PBEsol+D3 predicts that a freestanding sheet of Ga2 In2 S1 Se3 has an electron band mass of 0.19 m_e.
DFT-LDA predicts that CsAlS2 (C2/c) has an electron band mass of 0.30 m_e.
DFT (PBE) predicts that Al2 As3 Ga2 In1 Sb2 (Cm, #8) (remark: doubtful: the gap is so narrow that the bands may be inverted) has an electron band mass of 0.03 m_e.
r2SCAN meta-GGA predicts that Ag2 Ge1 La6 S14 Si1 (P3, #143) has an electron band mass of 1.02 m_e.
rSCAN predicts that a sheet of Mo3Se2STe3 has an electron band mass of 0.59 m_e.
PBE+D3(BJ) gives Ge4SnSiN8 (Pm) an electron band mass of 0.26 m_e.
DFT (PBEsol) gives HgZnSnSe2S2 (C2) an electron band mass of 0.13 m_e.
DFT (PBEsol) gives Zn2HfSnO6 (R3) an electron band mass of 0.29 m_e.
PBE+D3(BJ) predicts that a freestanding sheet of B2 Hg3 O6 (R-3c, #167) (2L) has an electron band mass of 0.85 m_e.
SCAN predicts that a freestanding sheet of ordered Sb2Se1.5Te1.5 (C2/m, #12) (2L) has an electron band mass of 0.10 m_e.
DFT (PBE) predicts that Ag3 Sb1 Se3 (R3c, #161) has an electron band mass of 0.41 m_e.
DFT-LDA gives In4Al3GaN8 (Pm) an electron band mass of 0.17 m_e.
DFT (PBEsol) gives Al1 La2 Lu1 O6 (C2/m, #12) an electron band mass of 1.12 m_e.
r²SCAN+rVV10 predicts that Pb3 S2 Se1 (Immm, #71) (remark: doubtful) has an electron band mass of 0.16 m_e.
r2SCAN meta-GGA predicts that Al2 Cu4 Ga1 In1 O8 (P2/m, #10) has an electron band mass of 0.54 m_e.
r²SCAN+D3(BJ)-ATM gives Mo1 Se1 Te1 (Pnma, #62) (remark: doubtful) an electron band mass of 0.61 m_e.